DFT results

Formula	Symmetry	Theory	Energy of mixing from BaPd2P4 and BaNi2P4 in the I4/mmm structure [meV/atom]
BaNiPdP<sub>4</sub> (barium nickel palladium phosphide)	I-4m2	r2SCAN	17.40